Calculated properties

Within one-shot HSE06 on r2SCAN+rVV10 orbitals and geometries, a free-standing (001) slab of nonpolar orthorhombic (Pbcn) HfO$_2$ with 4 cation layers (Miller indices referred to a 4.9 × 5.7 × 5.2 Å cell, clean surface) (remark: not checked against measurements) is found to have a specific surface energy (mean of both faces) of 1.64 J m⁻², an E − E(bulk monoclinic P21/c) of 780.5 meV per cation and a polymorph energy of the bulk from which the slab was cut, measured from the monoclinic (P21/c) bulk of 65.4 meV per cation.